{"formula": "4H-SiC", "sg": "P63mc", "case": "Y on Si's site, 4H polytype, quasi-cubic (k) Si site, charge -1, no free-carrier scattering, 1e20 defects/cm³", "xc": "r2SCAN + T-matrix and Boltzmann transport", "remark": "this method missed its lab check on dopants that give free carriers; the defect's scattering is probably a little low", "average defect scattering rate of 2 THz phonons from the force-constant difference alone [ns⁻¹]": 0.48, "average defect scattering rate of 3 THz phonons from the force-constant difference alone [ns⁻¹]": 3.1, "average defect scattering rate of 4 THz phonons from the force-constant difference alone [ns⁻¹]": 17, "average defect scattering rate of 6 THz phonons from the force-constant difference alone [ns⁻¹]": 340, "average defect scattering rate of 8 THz phonons from the force-constant difference alone [ns⁻¹]": 120, "average defect scattering rate of 12 THz phonons from the force-constant difference alone [ns⁻¹]": 53}